Calculated properties

## Ge5As (space group C2/m)
DFT-r2SCAN results
remark: doubtful: the cell and its end members may not have kept one structure
alloy formation energy referenced to the R-3m phases of germanium and arsenic: -22.42 meV/atom